## solid Al(iPr-amd)3, molecular crystal, space group R3, 1 formula unit per primitive cell, hypothetical packing copied from the In analogue, an ordered model of a disordered crystal
rev-vdW-DF2 results
remark: this method missed its lab check on differences between like compounds; probably too high, as the crystal has no thermal expansion or disorder
molar entropy of sublimation at T = 298 K and p = 1 bar: 262 J/(mol K)

## sublimation In2(C7H10F6NO2)2(Me)4(s) → In2(C7H10F6NO2)2(Me)4(g) (C7H10F6NO2 has SMILES COCCNCC([O-])(C(F)(F)F)C(F)(F)F), molecular solid crystallizing in P21/c, primitive cell containing 2 formula units
rev-vdW-DF2 results
remark: this method missed its lab check on differences between like compounds; probably too high, as the crystal has no thermal expansion or disorder
molar entropy of sublimation at T = 298 K and p = 1 bar: 274 J/(mol K)

## phase change Nb2Cl10 (solid) → Nb2Cl10 (gas), molecular solid crystallizing in P21/c, primitive cell containing 2 formula units
rev-vdW-DF2 results
remark: this method missed its lab check on differences between like compounds; probably too high, as the crystal has no thermal expansion or disorder
molar entropy of sublimation at T = 298 K and p = 1 bar: 202 J/(mol K)

## vaporization of 1/3 Ru3(CO)12(s) as RuC4O4(g), molecular solid crystallizing in P21/c, primitive cell containing 4 formula units
rev-vdW-DF2 results
remark: this method missed its lab check on differences between like compounds; probably too high, as the crystal has no thermal expansion or disorder
molar entropy of sublimation at T = 298 K and p = 1 bar: 218 J/(mol K)

## sublimation 1/2 Zn2(C7H16NO)2(Et)2(s) → ZnC9H21NO(g) (C7H16NO has SMILES CN(C)CCC(C)(C)[O-]), molecular solid crystallizing in P21/c, primitive cell containing 2 formula units
rev-vdW-DF2 results
remark: this method missed its lab check on differences between like compounds; probably too high, as the crystal has no thermal expansion or disorder
molar entropy of sublimation at T = 298 K and p = 1 bar: 236 J/(mol K)

## sublimation Ga2(C2H6NO)2(Me)4(s) → Ga2(C2H6NO)2(Me)4(g) (C2H6NO has SMILES CN(C)[O-]), molecular solid crystallizing in P21/c, primitive cell containing 2 formula units
rev-vdW-DF2 results
remark: this method missed its lab check on differences between like compounds; probably too high, as the crystal has no thermal expansion or disorder
molar entropy of sublimation at T = 298 K and p = 1 bar: 229 J/(mol K)

## solid W(C5H12N2S)(CO)5 (C5H12N2S has SMILES CN(C)C(=S)N(C)C), molecular solid crystallizing in P21/c, primitive cell containing 4 formula units
rev-vdW-DF2 results
remark: this method missed its lab check on differences between like compounds; probably too high, as the crystal has no thermal expansion or disorder
molar entropy of sublimation at T = 298 K and p = 1 bar: 258 J/(mol K)

## solid Ga(NMe3)H3, molecular crystal, space group R3
rev-vdW-DF2 results
remark: this method missed its lab check on differences between like compounds; probably too high, as the crystal has no thermal expansion or disorder
molar entropy of sublimation at T = 298 K and p = 1 bar: 165 J/(mol K)

## phase change ZnCl2 (solid) → ZnCl2 (gas), framework structure, space group I-42d, 2 formula units per primitive cell
rev-vdW-DF2 results
remark: this method missed its lab check on differences between like compounds; probably too high, as the crystal has no thermal expansion or disorder
molar entropy of sublimation at T = 298 K and p = 1 bar: 165 J/(mol K)

## solid C8H24O12Si8 (SMILES C[Si]12O[Si]3(C)O[Si]4(C)O[Si](C)(O1)O[Si]1(C)O[Si](C)(O2)O[Si](C)(O3)O[Si](C)(O4)O1), molecular crystal, space group R-3, 1 formula unit per primitive cell
rev-vdW-DF2 results
remark: this method missed its lab check on differences between like compounds; probably too high, as the crystal has no thermal expansion or disorder
molar entropy of sublimation at T = 298 K and p = 1 bar: 209 J/(mol K)

## solid Au(PF3)Cl, molecular crystal, space group Pnma, 4 formula units per primitive cell
rev-vdW-DF2 results
remark: this method missed its lab check on differences between like compounds; probably too high, as the crystal has no thermal expansion or disorder
molar entropy of sublimation at T = 298 K and p = 1 bar: 177 J/(mol K)

## the sublimation Ga2(C2H4S2)2(Me)2(s) → Ga2(C2H4S2)2(Me)2(g) (C2H4S2 has SMILES [S-]CC[S-]), molecular crystal, space group P-1, 1 formula unit per primitive cell
rev-vdW-DF2 results
remark: this method missed its lab check on differences between like compounds; probably too high, as the crystal has no thermal expansion or disorder; a free molecule has an imaginary mode
molar entropy of sublimation at T = 298 K and p = 1 bar: 230 J/(mol K)